[LDA+U] Mn2TiSnO6 [R3]: hole mass (harmonic mean over directions) = 2.124 m_e, largest spin moment on one atom = 4.522 μB